Computed values

Within transition-state theory on r2SCAN+rVV10, the reaction [C3H7O]* + Mo(CO)6 → [C3H7O]Mo(CO)5* + CO at a full inhibitor layer of isopropanol (bound by iPrOH → C3H7O* + ½ H2; 4.0 per nm²), less one molecule per cell, on pristine W(110) (A = 1.48 nm², P = 10 Pa) (remark: not checked against measurements; from a constrained structure, not a true saddle; the top may be a constrained point on the way into the layer; with estimated vibrations) is found to have an activation energy for reaction out of the adsorbed state from the Arrhenius equation at 250 °C of 0.78 eV, a log10(A / s⁻¹) for the reaction from the adsorbed state at 250 °C of 13.5, a log10 of the forward rate constant from the adsorbed state (s⁻¹) at 250 °C of 6.0 and a decadic logarithm of the reaction probability per incident molecule at 250 °C of -9.0. Within scalar-relativistic CCSD(T), an isolated pair of neutral Pd and Ta atoms (lowest electronic state found, relative to the separate atoms) (remark: not checked against measurements; lacks spin-orbit coupling, which matters here; less sure, as one determinant describes the pair poorly) is found to have an interaction energy at a separation of 2 Å of -1.926 eV and an interaction energy at a separation of 2.2 Å of -2.647 eV.